First-principles data

| crystal | space group | case | functional | result |
|---|---|---|---|---|
| Cd2MgSr | Cmcm | wavelength: 300, thickness: 10 | PBE | C* 7; solar absorption efficiency of a flat surface 23 %; daylight transmission through a film of thickness 10 nm 40 %; width of the energy window where the principal components of Re ε differ in sign 0.00 eV |
| Ga2Pt2Y | I4/mmm | wavelength: 633, thickness: 10 | PBE | C* 20; solar absorption efficiency of a flat surface 34 %; daylight transmission through a film of thickness 10 nm 49 %; width of the energy window where the principal components of Re ε differ in sign 0.00 eV |
| Zn5Li4Si3 | P-6m2 | wavelength: 633, thickness: 10 | PBEsol | C* 7; solar absorption efficiency of a flat surface 31 %; daylight transmittance at a film thickness of 10 nm 21 %; width of the energy window where the principal components of Re ε differ in sign 0.00 eV; variation of reflectance R with polarisation at 633 nm 30 points |
| LiPd | P-6m2 | wavelength: 633, thickness: 10 | r2SCAN | C* 4; solar absorption efficiency of a flat surface 37 %; daylight transmittance at a film thickness of 10 nm 47 %; width of the energy window where the principal components of Re ε differ in sign 1.39 eV; variation of reflectance R with polarisation at 633 nm 42 points |